ZrPt2Se4Te2 [Cm] by r²SCAN+rVV10+SOC (remark: doubtful: it includes the strain energy of another functional's geometry) → energy of formation -0.7 eV per atom
post-perovskite CaSnO3, (110) surface plane, 6.0-Å-thick slab by mBEEF → electron affinity 3.3 eV
Y5PdAl4 [P4/mmm], neutral V(Y) (site 1 of 3), 40-atom simulation cell, with respect to the elemental phases by PET-OMat-S (machine-learned potential) → defect formation energy 1.3 eV
Li2MgZrSe4 [P2/m] by AM05 → hole mass (harmonic mean over directions) 0.390 m_e
La2Pd6Sn [P-3m1] by DFT (PBEsol) → elastic constant C33 149.3 GPa, elastic constant C44 14.29 GPa, Poisson's ratio (Hill average) 0.396, longitudinal speed of sound in a polycrystal 3.923 km/s, transverse speed of sound in a polycrystal 1.629 km/s, elastic Debye temperature 204.1 K
Mn2AuC [R-3m] by DFT (PBEsol) → net moment 1.2 μB per atom
Fe5Ga [Cmmm], (100) surface plane, 5.9-Å-thick slab by HSE12 → density of states within about 0.2 eV of the Fermi level 0.264 states/eV per atom, spin polarisation near the Fermi level -9.44 %, largest spin moment on one atom 3.302 μB
RbCaCl3 [P4/mbm], (100) surface plane, 7.4-Å-thick slab by WC → electron affinity 1.3 eV